tetragonal IrY$_2$Zn [P4/mmm]; SevenNet-l3i5 (machine-learned potential); bulk modulus B$_0$: 84 GPa
Fe3CoSi4 [R3]; PET-OMat-S (machine-learned potential); isotropic shear modulus μ (Hill approximation): 127.2 GPa; Young's modulus (Voigt–Reuss–Hill average): 318.1 GPa; elastic constant C$_{11}$: 385.7 GPa; elastic constant C$_{12}$: 131.1 GPa; elastic constant C$_{13}$: 117.1 GPa; elastic constant C$_{33}$: 406.4 GPa
rhombohedral Cl$_3$Li$_3$MoO$_3$ [R3]; TM (remark: doubtful: it includes the strain energy of another functional's geometry); enthalpy of formation: -1.84 eV atom⁻¹
EuZnSbF [P4/nmm]; SevenNet-0 (machine-learned potential); enthalpy of formation: -1.72 eV atom⁻¹